Calculated properties

Crystal & Space group & Case & Functional & Result \\
\hline
CsVCl6 & C2/m & (010) surface, 10.3 Å film & WC & ionisation energy 6.9 eV \\
MgIn$_2$SnAs$_4$ & I$\bar{4}$2m & Ge dopant on an In site (GeIn), sublattice concentration 1/10 & HSE06 & ΔE$_{sub}$ 1.3 eV \\
Pt$_4$Cu(110) & I4/m & 12.9-Å-thick slab & r2SCAN+rVV10 & surface formation energy 2.7 J/m2 \\
Na2LiScCl6 & R3 & neutral Sc-on-Na antisite (site 2 of 2), 40-atom cell, from the pure elements & PBEsol & formation enthalpy 1.2 eV \\